| compound | space group | theory | result |
|---|---|---|---|
| scandium tantalate (ScTaO4) | Cmc21 | MACE-MPA-0+D3(BJ) (machine-learned potential) | atomic volume 13 A^3/atom |
| MgSr | Pm-3m | r2SCAN+D3(BJ) | DOS within ~0.2 eV of E_F 0.870 states/eV per atom; mean Fermi velocity ⟨v_F⟩ 5.225 10⁵ m/s |